Computed values

The point defect Vac<sub>Ga</sub><sup>×</sup> (site 1 of 3) in Y<sub>2</sub>Ir<sub>3</sub>PdGa<sub>4</sub> (space group P-4m2) (simulation box of 30 atoms) was studied in r2SCAN+SOC, where its density of states N(E) averaged over approximately E<sub>F</sub> ± 0.4 eV equals 0.472 states/eV per atom.